Se_N at an interfacial N dangling bond with Ga2Al back-bonds in SiO2 on the polar faces of Al0.25Ga0.75N, 1.1 Å deep in Al0.25Ga0.75N, interface 2, N-face (000-1) Al0.25Ga0.75N/SiO2
functional: HISS
remark: one site in one model; the same calculation in HSE06 missed its lab check
thermodynamic charge transition level ε(+1/0) referenced to the Al0.25Ga0.75N valence band maximum: 0.41 eV